DFT results

When the O<sub>i</sub>–H<sub>i</sub> center in Si (charge state +1, Cs symmetry) is calculated with r²SCAN, the average H–Si bond length (2 bonds of the defect H, 64-site supercell, single k-point) is 1.600 Å, the average O–Si bond length (2 bonds of the defect O, 64-site supercell, single k-point) is 1.635 Å and the total spin magnetic moment is 0 μB.